## amorphous InGaZnO4 of low density (5.24 g/cm³), Zn atom (bonded to 3 O and 1 H; to 4 O without the defect; 2.02 Å from the defect) at an O vacancy holding two H (charge +2; as one H on metal and a hydroxyl; the missing O was bonded to 2 Ga and 1 Zn; nearest metals Ga at 1.8 Å, Zn at 2.0 Å, Ga at 2.7 Å, Zn at 3.1 Å and Zn at 3.6 Å)
r2SCAN meta-GGA results
remark: not checked against measurements; a learned potential made the glass; without the cell's charged background, about 0.2 eV higher per unit of positive charge; with the core hole its sign may differ
initial-state Zn 1s core-level shift (CLS) from the mean Zn binding energy in the defect-free film: 0.44 eV
initial-state zinc 1s core-electron binding energy minus that of the same atom without the defect: 0.57 eV